First-principles data

Task: estimate the HSE06 ΔSCF on r2SCAN geometries result for an O atom (of a hydroxyl; neighbours Zn at 2.00 Å (which has 5 O), In at 2.15 Å (5 O); H at 0.987 Å; 0.99 Å from the defect) at an O vacancy holding two H (charge +2; as one H on metal and a hydroxyl; the missing O was bonded to 2 In and 1 Zn; nearest metals Zn at 1.9 Å, In at 2.0 Å, In at 2.0 Å, In at 3.2 Å and Zn at 3.9 Å) in amorphous indium zinc oxide with an atomic In:Zn ratio of 1:2 (remark: a learned potential made the glass; without the cell's charged background, about 0.2 eV higher per unit of positive charge).
Answer: O 1s XPS binding energy shift vs. the mean over O atoms in the defect-free film 0.87 eV

Q: What does r2SCAN ΔSCF on HSE06 geometries give for an O atom (bonded to 3 Si at 1.79 to 1.84 Å; 3.9 Å from the defect's centre; 4.8 Å into the amorphous SiO2 from the other interface) at an O vacancy (charge +2; 6.2 Å into the amorphous SiO2 from the interface) in a stack of amorphous SiO2 with a monoclinic HfO2(001) overlayer (remark: atoms' shifts narrowly missed their lab check; one small model of the interface; includes a wider rearrangement of the stack; not converged with the cell's size; includes this model's interface dipole)?
A: The O 1s XPS chemical shift from the mean line inside the monoclinic HfO2 layer of the defect-free stack is 4.28 eV.